formula  symmetry  case  method  remark  result
α-GaN  -  Ru_{Ga} center, net charge 0, electron spin 1/2, roughly Cs local symmetry  HSE06  -  net spin on all the Ga atoms 0.07 electrons; net spin on all the N atoms 0.23 electrons; net spin on all the Ru atoms 0.70 electrons
(Y, Li) co-doped rutile TiO2 (1 Ti-site Y and 1 interstitial Li in 16 f.u.)  -  space group P1, lowest-energy configuration sampled, fully relaxed at zero pressure, a ≤ b in the parent rutile frame  PBEsol  the same calculation in r2SCAN+rVV10 missed its lab check; the rutile cell can't hold a distortion that may lower it; undoped rutile TiO2 comes out much too soft  soft-mode frequency along a 63 cm-1; soft-mode frequency along b 135 cm-1; soft-mode frequency along c 60 cm-1; soft-mode share of the ionic permittivity along a 0.11; soft-mode share of the ionic permittivity along b 0.10; soft-mode share of the ionic permittivity along c 0.25
ScAl  Pm-3m  Cr migration by the vacancy mechanism, on Al's site, paired with a vacancy of Al  optB86b-vdW on r²SCAN geometries  -  magnetic moment of Cr (at the transition state) 2.07 μB
beta-Si3N4  P63/m  V_{N}–O_{N}, at N sites with 3 Si neighbors (average 1.73 Å) and 3 Si neighbors (average 1.74 Å), spin moment 0 μB in the +2 charge state and 1 μB in the +1 charge state, with the +1 charge state in a metastable structure  r2SCAN  one charge is never the lowest (negative U); the pair isn't bound at some charges; this method missed its lab check  transition level above valence band (+2/+1) 2.44 eV; transition level below conduction band (+2/+1) 2.54 eV
single Co adatom on Mo(110) with Pt in a quarter of its top layer  -  -  r²SCAN+rVV10  this method missed its lab check on metal adatoms; functionals disagree on its spin; the added element's arrangement is assumed  adsorption energy from the free atom (negative if bound) -4.276 eV
MgZnSe2  P-4m2  Mn_{i} center, ordered structure, atoms exchanged with the bulk elements  r²SCAN+rVV10 with HSE06 band edges  a lower state may be missing; not checked against measurements  formation energy with Fermi level in mid gap 0.78 eV; most stable charge with Fermi level in mid gap 2 e
gas-phase ion-pair formation e⁻ + CrO2(OH)(OiPr) → CrO2(OiPr)⁺ (rearranged) + OH⁻ + e⁻  -  -  ωB97M-V//ωB97X-D3(BJ)  not checked against measurements  thermochemical threshold energy at 0 K 9.74 eV
one V adatom on pristine θ-TaN(0001) with Ta termination  -  -  RPBE  the same calculation in r2SCAN+rVV10 missed its lab check on barriers  hopping diffusion barrier in the easiest direction 0.124 eV
Ni(CH2CHCH2) adsorbed on Ni-terminated δ-Ni2Si(100) (axes b < a < c) precovered with 8.6 SiCl per nm²  -  lateral cell area: 1.05 nm²  rev-vdW-DF2  this method missed its lab check on clean surfaces; the layer rearranges into a lower form than its reference  formation energy (against Ni(s), CH4(g) and H2(g)) 3.86 eV
OH-terminated α-cristobalite SiO2(101) with 4.9 single Si-OH groups per nm²  -  band of the O-H stretch of weakly hydrogen-bonded OH bonded to Mo and Si (one mode per cell) at the reacting site after the step O-MoOCl3* + H → O-MoOCl2* + HCl (earlier: MoOCl4 binds at O-H and loses Cl as HCl), A_cell = 1.6 nm²  r²SCAN+rVV10  such values missed their lab check in r2SCAN+rVV10; the product may have lower forms  harmonic wavenumber 3593 cm-1; harmonic wavenumber with D in place of H 2618 cm-1
Ru(10-10) with one Ru atom 0.7 Å below the surface replaced by Co  -  -  BEEF-vdW on rescaled rev-vdW-DF2 geometries  the same calculation in rev-vdW-DF2 missed its lab check on pure metals; its moment differs between functionals, so its structure may too; reference state: its moment differs between functionals, so its structure may too; reference state: a lower magnetic state may have been missed  segregation energy (from the like site 4.6 Å deep, negative if this site is favored) -0.24 eV
hydroxylated wurtzite ZnO (10-10) with terminal OH, bridging OH and H2O densities of 3.0, 3.0 and 3.0 nm⁻² respectively  -  reaction O-H* + SiH2(NEt2)2 → O-SiH2(NEt2)* + HNEt2 (first ligand exchange), lateral cell area of 1.34 nm²  rev-vdW-DF2//r²SCAN+rVV10  r2SCAN+rVV10 missed its lab check on barriers; a higher saddle may lie on the way; a lower path may exist; crowded by its periodic images  activation barrier (largest rise from a minimum to a saddle) 0.33 eV; transition-state energy (relative to the separated reactants) -0.37 eV
bare α-Al2O3(1-102)  -  ordered monolayer of the phosphonic acid C4H11O3P (R-PO(OH)2 → RPO3H* + H*, R = butyl, H* on a surface anion), 2.74 molecules per nm², 2 per cell  rev-vdW-DF2  not checked against measurements; protons moved, so the layer isn't quite the equation's product  reaction energy per molecule (from the uncoated surface and the gas, negative if favourable) -4.29 eV; reaction energy per area (from the uncoated surface and the gas, negative if favourable) -11.7 eV/nm²
Ge-H scission in the germanium cluster model Ge(GeH3)3-H by H2O, assisted by NH3, in water  -  direct mechanism with no adduct intermediate, 3 additional explicit waters, etchant concentration 1 mol/L  ωB97M-V/SMD//B3LYP-D4  this method missed its lab check; the change with temperature is unreliable; ωB97M-V's barriers for Ge and SiGe are far above those from measured etch rates  Gibbs energy barrier at 80 °C (largest rise from the reactants or any minimum reached first) 160.6 kJ/mol; log10 of the Eyring rate per bond in s⁻¹ (80 °C, 1 mol/L of etchant) -10.9
amorphous InGaO_x (In/Ga = 1/2)  -  O atom (neighbours Ga at 1.85 Å (which has 4 O), Ga at 1.90 Å (5 O), In at 2.13 Å (6 O)), defect-free, melt-quenched sample 6, broadened by 1 eV, energy scale aligned to the experimental peak of ZnO  r²SCAN with half a core hole  not checked against measurements; a learned potential made the glass  peak cross-section of the O K-edge absorption (1st of 2 peaks) 1.28 Mb; peak cross-section of the O K-edge absorption (2nd of 2 peaks) 0.91 Mb
Ge–O bond cleavage in Ge(OH)3-OSiH3 (a cluster model of SiGe oxide) by HF and H3O⁺ in aqueous solution  -  associative mechanism, 3 additional explicit waters, preformed etchant complex at 1 mol/L  ωB97M-V/SMD//B3LYP-D4  this method missed its lab check  Gibbs energy of the reactant complex relative to the separated reactants (25 °C) 25.2 kJ/mol
polar Pca2₁ phase of Hf0.5Zr0.5O2 with 12.5 cat.% Al and compensating vacancies on 3.12% of O sites  -  epitaxially strained to the (111) plane of the polar phase at 0% biaxial strain, in its own lowest-energy orientation, single Hf14Zr14Al4O62 SQS  PBEsol  not checked against measurements; the polar phase is strongly distorted; a more distorted form of the stress-free polar phase is lower; the best-oriented polar phase is strongly distorted  energy relative to the polar Pca21 film 0.0 meV per formula unit
In-Ga-Zn oxide (amorphous, 3:2:1 metal atomic ratio)  -  O atom (bonded to 3 In and 1 Ga at 2.07 to 2.27 Å), sample 7, generated by quenching, no defect introduced  HSE06 on r²SCAN geometries  such values missed their lab check; a learned potential made the glass  quadrupole coupling C_Q of ¹⁷O 2.88 MHz
In-Ga-Zn oxide (amorphous, 1:3:2 metal atomic ratio)  -  In atom (neighbours O at 2.03, 2.15, 2.24, 2.35 and 2.53 Å; H at 1.88 Å; nearest metal Zn at 3.10 Å; 1.86 Å from the defect) at an O vacancy holding one H (charge +1; as H on metal; the missing O was bonded to 2 In and 1 Ga; nearest metals In at 1.9 Å, In at 2.1 Å, Ga at 2.8 Å, Zn at 3.3 Å and Ga at 3.4 Å)  LAK ΔSCF on r²SCAN geometries  not checked against measurements; a learned potential made the glass; without the cell's charged background, about 0.2 eV higher per unit of positive charge  core-level In 3d binding-energy shift (relative to its element's mean in the defect-free film) 0.33 eV
the aqueous cleavage of the Ge-Se bond of GeH2(OH)-SeGeH3 (a cluster model of GeSe) by HBr  -  3 further explicit waters, etchant at 1 mol/L, its parts already together, direct path with no adduct  PBE0-D3(BJ)/SMD//B3LYP-D4  this method missed its lab check; the vibrations don't confirm a saddle  Gibbs energy barrier at 25 °C (largest rise from the reactants or any minimum reached first) 63.8 kJ/mol; log10 of the Eyring rate per bond in s⁻¹ (25 °C, 1 mol/L of preassociated etchant) 1.6
In-Ga-Zn oxide (amorphous, 2:1:2 metal atomic ratio)  -  In atom (with a share of the trapped electrons; neighbours O at 2.16, 2.19 and 2.21 Å; nearest metal Zn at 2.59 Å; 1.94 Å from the defect) at an O vacancy with one H 3.5 Å away (charge -1; as H on metal; the missing O was bonded to 1 In, 1 Ga and 1 Zn; the metals nearest to the vacant site are Zn at 1.7 Å, In at 1.9 Å, In at 2.4 Å, Zn at 3.3 Å and In at 3.4 Å)  HSE06 ΔSCF on r²SCAN geometries  not checked against measurements; a learned potential made the glass; it may ionize in a larger cell; metals trap two of the electrons, and in HSE06 such forms are almost never as stable as charge +1; without the cell's charged background, about 0.2 eV higher per unit of positive charge  core-level In 3d binding-energy shift (relative to its element's mean in the defect-free film) -0.44 eV
GaAs (001) (clean, c(4x4) alpha phase)  -  reaction CCl4(g) → CCl3* + Cl* (dissociative adsorption; CCl3 goes to the As atom and Cl to the Ga atom) at the two atoms of one dimer (bare Ga and bare As), at the center dimer of a dimer block, 1.28 nm² supercell  transition-state theory on rev-vdW-DF2//r²SCAN+rVV10  r2SCAN+rVV10 missed its lab check on barriers  log10 of the rate of crossing the barrier in s⁻¹ (from the gas at 1 Torr, per free site, 400 °C) 3.1; log10 of the rate of crossing the barrier in s⁻¹ (from the gas at 1 Torr, per free site, 550 °C) 3.0; log10 of the rate of crossing the barrier in s⁻¹ (from the gas at 1 Torr, per free site, 700 °C) 3.0; log10 of the rate constant of crossing the barrier in s⁻¹ (from the adsorbed state, 400 °C) 10.4; log10 of the rate constant of crossing the barrier in s⁻¹ (from the adsorbed state, 550 °C) 10.9; log10 of the rate constant of crossing the barrier in s⁻¹ (from the adsorbed state, 700 °C) 11.2
amorphous In-Zn-O (In:Zn = 1:3) containing one interstitial N2 molecule  -  charge 0, as an N2 molecule, with N bonded to no metal, and N bonded to Zn at 2.27 Å  r2SCAN  a learned potential made the glass  N-N bond length 1.098 Å; highest harmonic wavenumber of the defect's atoms, with the host held 2326 cm-1; mean Bader charge of that N -0.07 e
amorphous InGaZnO4 with 6.9 OH per nm²  -  band of the In-O stretch of OH bonded to Al and In (mixed with the bend of OH bonded to Al and In; the higher in wavenumber of 2 such; one mode per cell) at the reacting site before the step O-H* + O-AlMe2* → (O)2AlMe* + CH4 (earlier: AlMe3 monomer binds at O-H and loses Me as CH4), 1.2 nm² cell  PBEsol  one small patch, and a learned potential made the glass  mean length of the stretching bonds 2.179 Å